Mg(ClO3)2·6H2O (P2_1/c) by r2SCAN+rVV10 → magnitude of CQ(Cl) 57.1 MHz, highest NQR transition frequency for Cl 28.6 MHz
CoSi3P3 (P2_1) by r2SCAN shifted to the HSE06 gap → refractive index for 589 nm light polarised parallel to the b-axis 4.61, principal refractive index at 589 nm (axis close to the bc-plane normal) 4.70, refractive index (589 nm, 4° from c) 4.92
Cs2Sn(NH2)6 (P-3) by r2SCAN+rVV10 → mh (∥ ab) 2.1 mₑ
Ag2Nb3AsS6 (Amm2) by r2SCAN meta-GGA → density ρ 5.47 g cm⁻³
MgVO3 (Pnma) by r2SCAN+U → maximum integrated spin magnetization within an atomic sphere 0.78 Bohr magnetons, mean spin splitting ⟨ΔEs⟩ of the filled bands (topmost 1 eV) 0.012 eV, splitting between spin-up and spin-down bands averaged over the bottom 1 eV of empty states 0.008 eV, energy difference E_non-AM − EAM between the most stable non-altermagnetic and altermagnetic orders 6.5 meV per magnetic atom
CuAu4Sn (Pmmm) by r2SCAN meta-GGA → principal EFG component Vzz at the Cu site 1.04 ×10²¹ V/m², η of the EFG at Cu 0.26, magnitude of CQ(Cu) 5.51 MHz, highest NQR transition frequency for Cu 2.78 MHz, principal EFG component Vzz at the Sn site -3.35 ×10²¹ V/m², η of the EFG at Sn 0.13
Eu3BiO7 (P-1), 151Eu Mössbauer spectrum by r2SCAN meta-GGA → average Mössbauer isomer shift (IS) referenced to EuF3 1.1 mm/s
CeIr3Si2 (P6/mmm) by r2SCAN meta-GGA → density of electronic states at εF 0.62 per eV per atom
Cs4YNp3S8 (R-3m) by r2SCAN+rVV10 shifted to the HSE06 gap → long-wavelength index of refraction 2.37, clamped-ion dielectric permittivity ε(∞) 5.61, optical constant n at 589 nm 2.51, birefringence Δn at long wavelengths 0.321, birefringence at 589 nm 0.361, lowest photon energy with direct absorption coefficient α_dir ≥ 1 μm⁻¹ 1.38 eV
BaAgPdF6 (P1) by r2SCAN shifted to the HSE06 gap → long-wavelength index of refraction 1.80, clamped-ion dielectric permittivity ε(∞) 3.24, optical constant n at 589 nm 1.86, birefringence Δn at long wavelengths 0.071, birefringence at 589 nm 0.076, Abbe's number 13
CrIrAl2 (Fm-3m) by r2SCAN meta-GGA → Cr 3d PDOS per atom integrated over occupied states 5.2, Cr 3d-band center vs. EF (occupied states) -2.99 eV, Ir 5d PDOS per atom integrated over occupied states 8.2, Ir 5d-band center vs. EF (occupied states) -3.99 eV, Al 3p PDOS per atom integrated over occupied states 2.2, Al 3p-band center vs. EF (occupied states) -4.90 eV
ordered NiGe0.75Si0.25 (P2_1/m) by r2SCAN meta-GGA → absorption cross section per unit volume of a small sphere in water from 400 to 700 nm 14 μm²/μm³, absorption cross section per unit volume of a small sphere in water from 700 to 1350 nm 5.9 μm²/μm³